Simulation summary

Compound; Symmetry; Case; Theory; Result
TiRu3CN3; P3m1; constrained to the TiMo3CN3 lattice; PBE; "mean distance to the closest neighbouring atom 2.017 Å; mean distance d_avg of the 6 nearest atoms from the Ru site 2.207 Å"
Lu2SiGe; Pmn2_1; constrained to the Ce2SiGe lattice; LDA; "mean distance to the closest neighbouring atom 2.773 Å; mean distance d_avg of the 7 nearest atoms from the Lu site 3.046 Å"
HfZrO4; Pmmn; +4.5% shear strain between [100] and [001]; PBEsol; "mean distance to the closest neighbouring atom 2.061 Å; shortest Hf–X distance (X in the first shell) 2.051 Å; longest Hf–neighbour distance in the first coordination sphere 2.068 Å"
TaNb3N4; Imm2; +2.4% biaxial strain in the (001) plane, other dimensions held; PBEsol; "mean distance to the closest neighbouring atom 2.213 Å; shortest Nb–X distance (X in the first shell) 2.217 Å; longest Nb–neighbour distance in the first coordination sphere 2.244 Å"
copper gallium germanide (Cu6GaGe); Pmm2; constrained to the Cu6GaSn lattice; PBEsol; "mean distance to the closest neighbouring atom 2.610 Å; mean distance d_avg of the 12 nearest atoms from the Ge site 2.639 Å"
Pt2Si3; P63/mmc; +2.4% biaxial strain in the (0001) plane, other dimensions held; PBE; "mean distance to the closest neighbouring atom 2.507 Å; shortest Pt–X distance (X in the first shell) 2.457 Å; longest Pt–neighbour distance in the first coordination sphere 2.756 Å"
RuIrSi4; R-3m; on the lattice of RuCoSi4; PBE; "mean distance to the closest neighbouring atom 2.391 Å; mean distance d_avg of the 8 nearest atoms from the Ir site 2.412 Å"
scandium indium nitride (Sc4InN5); R-3m; +1.6% biaxial (0001) strain at constant perpendicular cell length; PBEsol; "mean distance to the closest neighbouring atom 2.265 Å; shortest Sc–X distance (X in the first shell) 2.242 Å; longest Sc–neighbour distance in the first coordination sphere 2.275 Å"
Hf3CN2; P2/m; +3% biaxial (100) strain at constant perpendicular cell length; r2SCAN; "mean distance to the closest neighbouring atom 2.286 Å; shortest Hf–X distance (X in the first shell) 2.270 Å; longest Hf–neighbour distance in the first coordination sphere 2.362 Å"
YCl (yttrium monochloride); -; two-dimensional crystal, biaxially strained in plane by +1.2%; PBEsol; "mean distance to the closest neighbouring atom 2.750 Å; geometric thickness (center to center of the outermost atoms) 6.271 Å; shortest Cl–X distance (X in the first shell) 2.750 Å; longest Cl–neighbour distance in the first coordination sphere 2.750 Å"
Zn2InGaAl2O8; Pm; constrained to the Cd2InGaAl2O8 lattice; PBE; "mean distance to the closest neighbouring atom 2.012 Å; mean distance d_avg of the 4 nearest atoms from the Zn site 2.058 Å"
Y-Ru-Al compound YRu4Al8; I4/mmm; constrained to the YFe4Al8 lattice; PBEsol; "mean distance to the closest neighbouring atom 2.576 Å; mean distance d_avg of the 10 nearest atoms from the Ru site 2.552 Å"